Computed values

| crystal | space group | functional | remark | enthalpy of mixing ΔH$_{mix}$ from the Fm$\bar{3}$m end members BaO and BaS [meV/atom] |
|---|---|---|---|---|
| Ba$_4$OS$_3$ | Pm$\bar{3}$m | r²SCAN+D3(BJ) | doubtful: it includes the strain energy of another functional's geometry | 146.9 |